Computed values

the reaction Ni(Cp)* + H* → Ni* + CpH* on Al-terminated NiAl(100) by rev-vdW-DF2 (remark: the saddle is only one stage's, and another may be higher; DFT didn't follow the whole path) -> Ni-C distance in the transition state (breaking bond) 3.57 Å, C-H distance in the transition state (forming bond) 1.11 Å, magnitude of the transition state's imaginary frequency (rigid slab) 69 cm-1, net Bader charge on the adsorbate in the transition state -3.56 e, zero-point correction to the forward barrier 0.05 eV
Y substituted at the Ta position in non-crystalline Ta<sub>50</sub>N<sub>32</sub>O<sub>18</sub>, average over sites by PBEsol on r2SCAN geometries (remark: not checked against measurements; a learned potential made the glass) -> substitution energy (against bulk Y and bulk Ta) -0.26 eV
the reaction Ir(EtCp)(chd)* → Ir(cyclo[CH2CHCHCHCHCH])(EtCp)* + H* on Ir(111) precovered with 1.2 (EtCp) per nm², 1.61 nm² cell, chd: 1,3-cyclohexadiene by harmonic transition-state theory on r2SCAN+rVV10//rev-vdW-DF2 (remark: the same calculation in rev-vdW-DF2 missed its lab check on clean surfaces' barriers; may be too fast, as any rise to the separated fragments isn't counted) -> log10 of the forward rate constant in s⁻¹ (200 °C) 5.3, log10 of the forward rate constant in s⁻¹ (300 °C) 6.8, log10 of the forward rate constant in s⁻¹ (400 °C) 7.8
corundum (aluminum oxide), C on the Al site, -1 charge state, excluding phonon scattering by free carriers, isotropic average by HSE06 (partly with r2SCAN force constants) + T-matrix and Boltzmann transport (remark: the same calculation in r2SCAN missed its lab check on dopants that give free carriers; the defect's scattering is probably a little low) -> threshold defect concentration (lowering the lattice thermal conductivity at 300 K by 10%) 2.9e+19 cm⁻³, threshold defect concentration (lowering the lattice thermal conductivity at 300 K by 50%) 4.9e+20 cm⁻³